Calculated properties

Formula; Case; Method; Remark; Formation energy [eV]
Bi2 Sb2 Sc2 Te9; neutral Te vacancy (V_Te) (site 3 of 9) in a sheet, 30-atom cell, μi = μi(pure element); HSE; doubtful: it includes the strain energy of another functional's geometry; 2.13